Task: estimate the r²SCAN result for Mn2Ni3Al in P-3m1.
Answer: average QTAIM atomic volume of Mn 10.9 Å^3, average QTAIM atomic volume of Ni 14.8 Å^3 and average QTAIM atomic volume of Al 6.5 Å^3